According to r2SCAN, the (131) surface plane of FeCoB (Fmmm) has a surface energy of 2.56 J/m². According to HSE06 fit to orders, HfV2O6 (Pbcn) (transition: Curie) has a mean-field Curie temperature by the fit to orders in HSE06 of 69 K, a Curie-Weiss temperature by the fit to orders in HSE06 of 69 K, a magnon bandwidth by the fit to orders in HSE06 of 58 meV and a spin-wave stiffness by the fit to orders in HSE06 of 34 meV Å². According to r2SCAN, CaNi2Zn3 (P6/mmm) has a density of 6.37 g/cm³, an energy above competing phases of -37 meV/atom, a cohesive energy of 2.94 eV/atom and a states at Fermi level of 0.50 per eV per atom. At the r2SCAN level, CaMg3(CO3)4 (R32) shows a calculated band gap of 5.69 eV. According to r²SCAN+DMFT at 600 K with a fixed double counting, MgCoZn (Imma) has a magnetic ions' share of the states at the poorer edge of the gap by DMFT, taken as 0 if there is no gap or a wide band sets it of 0.00 %. At the r2SCAN level, BaAgSeF (P4/nmm) shows a shear modulus of 24 GPa and a Young's modulus of 63 GPa. At the AFQMC on cohesion (against r²SCAN) level, zinc blende indium phosphide (F-43m) shows a correction by AFQMC to the cohesive energy of 0.11 eV per atom. According to r2SCAN, the (11-2) surface plane of HfTi5N4 (C2/m) has a work function of 3.21 eV. According to r2SCAN, the (0001) surface plane of NaRhTe2 (P-3m1) has a surface energy of 0.44 J/m². According to r2SCAN, Ba2CdRuO6 (C2/m) has a density of 6.77 g/cm³, an energy above competing phases of 6 meV/atom, a cohesive energy of 4.84 eV/atom and a states at Fermi level of 0.75 per eV per atom. At the r2SCAN level, LaAgTa2O7 (I-4m2) shows a calculated band gap of 1.87 eV. At the r2SCAN level, NiAs-type nickel(II) telluride (P6_3/mmc) shows a shear modulus of 35 GPa and a Young's modulus of 85 GPa.